DFT results

VTiMnSe$_4$ (Cm) was studied in r2SCAN+U and PBEsol+U, where its static dielectric constant equals 33.5.
Within r2SCAN+U and HSE06, PtNiZnO$_4$ (Imma) is found to have a static dielectric constant of 9.1.
Al$_2$SrSb$_2$O$_7$ (R32) was studied in r2SCAN, where its static dielectric constant equals 7.9.
In$_2$BaO$_4$ (Pnma) was studied in r2SCAN, where its static dielectric constant equals 14.1.
Within r2SCAN and r2SCAN+rVV10, InBi$_3$S$_6$ (Cmc2$_1$) is found to have a static dielectric constant of 88.8.
CuAl5Te8 (C2) was studied in r2SCAN and r2SCAN+rVV10, where its static dielectric constant equals 9.8.
PbSnTe2 (R3m) was studied in r2SCAN and r2SCAN+rVV10, where its static dielectric constant equals 39.3.
Within r2SCAN, ScCuSrSe$_3$ (Cmcm) is found to have a static dielectric constant of 18.9.
MgGa$_2$S$_4$ (magnesium thiogallate) (C2/c) was studied in r2SCAN, where its static dielectric constant equals 9.3.
Within r2SCAN and HSE06, PdBF$_5$ (P4/n) is found to have a static dielectric constant of 4.5.
Within r2SCAN, Zn$_4$P$_6$N$_{12}$S (I$\bar{4}$3m) is found to have a static dielectric constant of 8.1.
CdS (P63mc) was studied in r2SCAN and r2SCAN+rVV10, where its static dielectric constant equals 8.8. Experiment gives CdS (hexagonal, P63mc) a static permittivity of 8.9 (single crystal).
SnMgAg$_2$S$_4$ (I$\bar{4}$) was studied in r2SCAN, where its static dielectric constant equals 8.4.
Na$_3$AlH$_2$P$_2$O$_9$ (C2/m) was studied in r2SCAN, where its static dielectric constant equals 7.2.
CaSbAsO$_6$ (P$\bar{3}$1c) was studied in r2SCAN, where its static dielectric constant equals 9.5.
InMnCuTe$_3$ (Cm) was studied in r2SCAN+rVV10 and PBEsol+U, where its static dielectric constant equals 13.1.
Within r2SCAN+U and HSE06, FeMg$_4$O$_5$ (P$\bar{1}$) is found to have a static dielectric constant of 10.9.
Within r2SCAN and r2SCAN+rVV10, HfW2O8 (P-3m1) is found to have a static dielectric constant of 9.1.
Within r2SCAN, BaVO$_6$As (P2$_1$/c) is found to have a static dielectric constant of 13.0.
Within r2SCAN, LiTaO$_3$ (lithium tantalate) (P$\bar{1}$) is found to have a static dielectric constant of 12.9. In experiments on LiTaO3 (R3c), the static permittivity is 46 (298 K).
CuYOTe (P4/nmm) was studied in r2SCAN, where its static dielectric constant equals 18.4.
Zn$_2$CdO$_3$ (Cc) was studied in r2SCAN, where its static dielectric constant equals 10.8.
Within r2SCAN and r2SCAN+rVV10, GaLaBa$_2$S$_5$ (P$\bar{1}$) is found to have a static dielectric constant of 12.1.
Within r2SCAN and r2SCAN+rVV10, Ba$_2$GeTe$_2$Se$_2$ (P2$_1$/m) is found to have a static dielectric constant of 12.4.